DFT results

We ran HSE06 on InBF4 (Pbcn) and found that its theoretical lowest direct bandgap is 5.51 eV. We ran HSE06 on CsPbAs (Imm2) and found that its theoretical lowest direct bandgap is 1.08 eV. We ran HSE06 on orthorhombic Al₄CO₄ (aluminium tetraoxycarbide) (Cmc2₁, orthorhombic) and found that its theoretical lowest direct bandgap is 5.30 eV, its crystallographic density Dx is 2.74 g cm⁻³ and its decomposition energy (negative if stable) is -14 meV atom⁻¹. We ran HSE06 on orthorhombic AlTeBr (Pca2₁, orthorhombic) and found that its theoretical lowest direct bandgap is 3.90 eV. We ran r2SCAN on monoclinic BeSnB₂O₅ (P2₁/c, monoclinic) and found that its theoretical lowest direct bandgap is 3.56 eV. We ran HSE06 on CsRh(SeO4)2 (P-3) and found that its theoretical lowest direct bandgap is 3.91 eV. We ran HSE06 on KInGeTe4 (I222) and found that its theoretical lowest direct bandgap is 0.94 eV. When Fr2SiF6 (Fm-3m) is calculated with HSE06, the theoretical lowest direct bandgap is 8.51 eV, the crystallographic density Dx is 5.00 g cm⁻³ and the decomposition energy (negative if stable) is -78 meV atom⁻¹. When monoclinic Ti₂O₃(C₂O₄) (C2/m, monoclinic) is calculated with r²SCAN+D4, the theoretical lowest direct bandgap is 2.54 eV. We ran HSE06 on orthorhombic GeIBr (Pmmn, orthorhombic) and found that its theoretical lowest direct bandgap is 2.34 eV. We ran HSE06 on hexagonal Ba₄Nb₂O₉ (P6₃/m, hexagonal) and found that its theoretical lowest direct bandgap is 5.17 eV. We ran HSE06 on cubic Ca₃SnS₄ (Pm-3m, cubic) and found that its theoretical lowest direct bandgap is 0.34 eV, its crystallographic density Dx is 3.23 g cm⁻³ and its decomposition energy (negative if stable) is 23 meV atom⁻¹. When monoclinic Hg₃ZrTe₂Br₆ (C2/m, monoclinic) (NM calculation) is calculated with r²SCAN+rVV10, the theoretical lowest direct bandgap is 2.59 eV. When hexagonal NaBeAs (P-6m2, hexagonal) is calculated with HSE06, the theoretical lowest direct bandgap is 2.05 eV. When orthorhombic NaTiON (Pmmn, orthorhombic) is calculated with HSE06, the theoretical lowest direct bandgap is 2.05 eV. We ran HSE06 on tetragonal RbZn₄AsP₂ (P4/mmm, tetragonal) and found that its theoretical lowest direct bandgap is 0.96 eV, its crystallographic density Dx is 4.61 g cm⁻³ and its decomposition energy (negative if stable) is 11 meV atom⁻¹.